crystal & case & method & remark & defect-to-electrode electron transfer (Bader charge analysis) & qB(F), the net Bader charge [e] \\
\hline
F in place of O in a stack of (001) monoclinic HfO₂ between (111) TiN electrodes & mixed Hf/Ti site (2 Hf, 1 Ti), 2.2 Å from the electrode's outermost plane at interface 1, 6.3×10¹³ cm⁻² & LAK & one site in one model & 0.16 & -0.84 \\